With PBEsol, we obtain for cubic TaNbW2 in No. 216 a wavenumber of the lowest-lying optical phonon at the Brillouin zone centre (negative if imaginary) of 162.9 cm-1.
Calculations on cubic WO3 (-1.2% [111] uniaxial strain) with MACE-MPA-0 (machine-learned potential) yield a wavenumber of the lowest-lying optical phonon at the Brillouin zone centre (negative if imaginary) of -96.86 cm-1.
With Buckingham (force field), we obtain for anatase (TiO2) (-1% [110] uniaxial strain) a wavenumber of the lowest-lying optical phonon at the Brillouin zone centre (negative if imaginary) of 218.3 cm-1.
With r2SCAN+D3(BJ), we obtain for calomel (HgCl) a wavenumber of the lowest-lying optical phonon at the Brillouin zone centre (negative if imaginary) of 40.57 cm-1.